[transition-state theory on HSE06-D3(BJ)//r2SCAN+rVV10] amorphous Si3N4 with 4.3 NH2 and 4.3 NH per nm², reaction N-H* + Hf(NMe2)4 → N-Hf(NMe2)3* + HNMe2 (Hf(NMe2)4 = tetrakis(dimethylamido)hafnium) at a full inhibitor layer of methanesulfonic acid (bound by MeSO3H + NH2* → CH3SO3* + NH3; 3.4 per nm²), less one molecule per cell,, 1.16 nm² cell, gas at 10 Pa (remark: not checked against measurements; its edge-sharing tetrahedra may be unusually reactive; one patch of a glass that a learned potential made; the slab has a lower form; with estimated vibrations): Arrhenius activation energy of the reaction from the adsorbed state (250 °C) = 1.34 eV, log10 of the rate constant of the reaction from the adsorbed state in s⁻¹ (250 °C) = 0.2, log10 of the reverse rate constant in s⁻¹ (250 °C) = 8.9, log10 of the reaction probability per collision (250 °C) = -15.3